First-principles data

trigonal GaAlAs2 (P3m1, trigonal); GGA-PBEsol; D_calc 4.484 g cm⁻³; average distance from each atom to its closest neighbor 2.454 Å; lattice parameter a 4.000 Å; lattice parameter c 6.587 Å; As-site bond length averaged over the 4 nearest neighbours 2.457 Å
monoclinic Sn4S2SeTe (Pm, monoclinic); rev-vdW-DF2; D_calc 5.561 g cm⁻³; average distance from each atom to its closest neighbor 2.718 Å; lattice parameter a 4.594 Å; cell parameter along the b axis 4.174 Å; lattice parameter c 11.61 Å; β (conventional cell) 90.41 °
cubic hafnia (Fm-3m, cubic); DFT-LDA; D_calc 11.21 g cm⁻³; average distance from each atom to its closest neighbor 2.163 Å; lattice parameter a 4.996 Å; Hf-site bond length averaged over the 8 nearest neighbours 2.163 Å; vs experimental value: density = 10.43 g/cm³ (cubic), a = 5.12 Å (fluorite)
cubic barium tin oxide (Pm-3m, cubic), -0.5% uniaxial strain along [001]; r²SCAN; D_calc 7.157 g cm⁻³; average distance from each atom to its closest neighbor 2.235 Å; min. O–1NN distance 2.057 Å; largest O–ligand distance in the first coordination shell 2.070 Å; average transverse strain 0.119 %; vs experimental value: unstrained BaSnO3 (Pm-3m): density = 7.24 g/cm³